[optB88-vdW] FeCo6Ni2 (space group C2/m): net magnetization = 1.49 μ_B/atom
[PBEsol] Ho2CF2, (11-20) film, about 7 Å thick, with Y for the outermost Ho: net magnetization = 0.80 μ_B/atom
[mBEEF] CoNi5 (space group P2/m), (001) surface, 18.0 Å film: net magnetization = 0.92 μ_B/atom
[HSE06] Zr5VRu4 (space group P4/mmm), (101) surface, 12.7 Å film: net magnetization = 0.22 μ_B/atom
[HSEsol] Gd1 Pt1 Si1, (110)-cut slab, ≈7 Å thick, Pt → Au substitution at the outermost Pt sites: net magnetization = 2.46 μ_B/atom
[HSE06] NiC2N2S2 (space group C2/m): net magnetization = 0.29 μ_B/atom
[PBEsol] Co4Ag4CuRu3 (space group Cm): net magnetization = 0.77 μ_B/atom
[PBEsol] Cu1 Ni1 Te1, (001)-cut slab, ~12 Å thick, indexed on the ordered crystal's axes, outermost Cu replaced by Mn: net magnetization = 0.72 μ_B/atom
[SOGGA] Fe1 Nb2 S6 (space group C2/m): net magnetization = 0.23 μ_B/atom
[PBEsol] RhMn3Te8 (space group R-3m), sheet, 2 layers: net magnetization = 0.72 μ_B/atom
[PBEsol+SOC] NpCu2Ge2 (space group I4/mmm): net magnetization = 0.69 μ_B/atom
[r2SCAN] Fe1 Rh4 (space group I4/mmm) (remark: not the ground state): net magnetization = 0.77 μ_B/atom